DFT results

Formula & Symmetry & System & Method & Computed band gap [eV] \\
\hline
Nb$_4$VIr$_5$ & P4/mmm & (1 1 0)-oriented surface, 6.0 Å slab & r2SCAN+SOC & 0.0 \\